DFT results

r²SCAN run on ZnLa2Ca in No. 123 finished: states at the Fermi level per eV per atom of its element (Ca 3d) = 0.67, states at the Fermi level per eV per atom of its element (La 5d) = 1.22, states at the Fermi level per eV per atom of its element (La 4f) = 0.13, states at the Fermi level per eV per atom of its element (Zn 3d) = 0.018
r²SCAN+rVV10 run on ReTlNa2Cl8 in No. 10 finished: sizes of spin moments (with spin-orbit coupling, Re) = 1.64 μB
r²SCAN+rVV10 run on GaAgGe2Se6 in No. 9 finished: hole mass (at 18° from a) = 4.3 m_e, hole mass (along b) = 6.0 m_e, hole mass (at 18° from the normal to the ab plane) = 6.3 m_e
r²SCAN+rVV10 run on C7H5BrO2 in No. 14 finished: energy above hull = 276 meV/atom, cohesive energy = 5.08 eV/atom, density = 2.13 g/cm³
r²SCAN+rVV10 run on Tl2InUS4 in P2/m finished: volume = 26 Å³/atom
r²SCAN run on Pd13Y3B2 in No. 191 finished: plasma frequency = 3.82 eV, rms Fermi velocity = 5.17 ×10⁵ m/s, resistivity times mean free path = 18.1 ×10⁻¹⁶ Ω m², lowest plasma frequency = 3.60 eV, highest plasma frequency = 4.24 eV, resistivity times mean free path along best axis = 16.0 ×10⁻¹⁶ Ω m²
r²SCAN run on AgCeNSe in No. 129 finished: distance to the next valence band = 0.00 eV
r²SCAN+U run on MoP2O7 in No. 4 finished: theoretical least direct gap slope with log volume = -1.42 eV, log moment slope with log volume = 0.09, hydrostatic bulk modulus = 56.0 GPa
r²SCAN run on IrCaP in No. 198 finished: mean Bader charge (Ca) = 1.43 e, mean Bader charge (Ir) = -1.01 e, mean Bader charge (P) = -0.42 e
r²SCAN run on YFeRuSi2 in I-4m2 finished: largest spin moment within a sphere = 2.41 μB
r²SCAN run on CsTa3O6(SeO3)2 in P-3m1 finished: shear modulus = 33.9 GPa, Young's modulus = 84.5 GPa, Poisson ratio = 0.25, density = 5.99 g/cm³, hydrostatic bulk modulus = 35.6 GPa, universal anisotropy index = 4.4
r²SCAN run on Cr4MoW5 in No. 123 finished: states at Fermi level with spin-orbit coupling = 0.47 per eV per atom
r²SCAN run on Pt2Zr2Hf3 in No. 12 finished: states at the Fermi level per eV per atom of its element (Hf 5d) = 0.68, states at the Fermi level per eV per atom of its element (Zr 4d) = 1.05, states at the Fermi level per eV per atom of its element (Pt 5d) = 0.17
r²SCAN run on Pd2YSi in No. 62 finished: absorption of a small sphere in water (400 to 700 nm) = 17 μm²/μm³, absorption of a small sphere in water (700 to 1350 nm) = 5.0 μm²/μm³
r²SCAN+rVV10 run on C16H19BrN2O2 in P21 finished: mean Bader basin volume (C) = 8.9 Å³, mean Bader basin volume (H) = 6.5 Å³, mean Bader basin volume (O) = 18.0 Å³, mean Bader basin volume (N) = 9.9 Å³, mean Bader basin volume (Br) = 35.9 Å³
r²SCAN run on TiTa5C4 in C2/m finished: states at the Fermi level per eV per atom of its element (Ti 3d) = 0.39, states at the Fermi level per eV per atom of its element (Ta 5d) = 0.43, states at the Fermi level per eV per atom of its element (C 2p) = 0.068
r²SCAN run on PaMg5N5 in No. 12 finished: electron density of states mass = 0.25 m_e, effective density of conduction states at 300 K = 3.1e+18 per cm³, distance to the next conduction band = 2.60 eV, hole mass = 0.87 m_e, hole density of states mass = 4.1 m_e, effective density of valence states at 300 K = 2.1e+20 per cm³
r²SCAN run on Ca4As2S in No. 122 finished: mean Bader basin volume (Ca) = 14.4 Å³, mean Bader basin volume (As) = 40.0 Å³, mean Bader basin volume (S) = 34.3 Å³
r²SCAN+U run on LaCu3Ni4O12 in Im-3 finished: wavelength (dip in reflectance) = 400 nm, reflectance (dip in reflectance) = 23 %
r²SCAN run on RhHg2F8 in No. 2 finished: electron effective mass = 19.00 m_e
r²SCAN+rVV10 run on CdYLiBr6 in No. 163 finished: electron mass (in the ab plane) = 0.58 m_e, electron mass (along c) = 1.4 m_e
r²SCAN+U run on NiBa3Ge2O8 in No. 164 finished: electron mass (in the ab plane) = 4.3 m_e
r²SCAN run on CdTlRbF4 in No. 107 finished: volume = 19 Å³/atom
r²SCAN run on In4Ag3Ba in No. 123 finished: mean Bader charge (Ba) = 1.29 e, mean Bader charge (Ag) = -0.63 e, mean Bader charge (In) = 0.15 e
r²SCAN run on Cm2Cl5 in C2/c finished: sizes of spin moments (with spin-orbit coupling, Cm) = 6.12 μB, net spin moment (with spin-orbit coupling) = 12.67 μB per formula unit
r²SCAN run on Y3ScIr8 in R3m finished: resistivity times mean free path along worst axis = 24.7 ×10⁻¹⁶ Ω m²
r²SCAN run on Li3AlSiO5 in Pna21 finished: shear modulus = 57.6 GPa, Young's modulus = 142 GPa, Poisson ratio = 0.24, density = 2.63 g/cm³, hydrostatic bulk modulus = 89.8 GPa, universal anisotropy index = 0.07
r²SCAN run on Hg2SrF8 in No. 97 finished: formation energy = -2.1 eV/atom
r²SCAN run on Pd2KP2 in No. 12 finished: formation energy = -0.6 eV/atom
r²SCAN run on Ba3Gd2MoO9 in C2/c finished: magnetic moment = 0.0 μB/atom
r²SCAN run on GdSO4Cl in No. 14 finished: log moment slope with log volume = 0.00, hydrostatic bulk modulus = 63.5 GPa
r²SCAN+rVV10 run on CaSn4Te5 in I4/mmm finished: mean Bader basin volume (Ca) = 14.9 Å³, mean Bader basin volume (Sn) = 25.8 Å³, mean Bader basin volume (Te) = 40.2 Å³